Within GGA-PBEsol, triclinic Mg1 S3 Ti1 (P1, triclinic) (shear strain of +1.5% between the [100] and [010] directions) is found to have a total energy per atom referenced to zero strain of 0.413 meV per atom and a shear stress component of 0.443 GPa.

W2MoGeSi5 (Cm) (+3% biaxial strain in the (001) plane, other dimensions held) was studied in PET-OMAD-S (machine-learned potential), where its total energy per atom referenced to zero strain equals 38.30 meV per atom and its average in-plane stress (tensile positive) equals 13.91 GPa.

W4SeTe7 (Pm) (+3% biaxial strain in the (001) plane, other dimensions held) was studied in PBE+D3(BJ) (remark: doubtful), where its total energy per atom referenced to zero strain equals 25.39 meV per atom.

orthorhombic O4 V1 W1 (Pmn2₁, orthorhombic) (ε_biax = +3% in the (010) plane, all other strains zero) was studied in GGA-PBE (remark: doubtful), where its total energy per atom referenced to zero strain equals 24.32 meV per atom.